{"formula": "1T-ZrTe2", "sg": "P-3m1", "xc": "r²SCAN+rVV10", "electrons per atom (filled shells, Zr 4d)": 2.8, "electrons per atom (filled shells, Te 5s)": 1.8, "band centre from the Fermi level (filled shells, Te 5s) [eV]": -11.11, "electrons per atom (filled shells, Te 5p)": 4.4, "band centre from the Fermi level (filled shells, Te 5p) [eV]": -2.70}